crystal  space group  functional  calculated least direct gap [eV]
Sr3As10P4  P21/c  HSE06  1.96
aluminium orthovanadate  #82  HSE06  5.19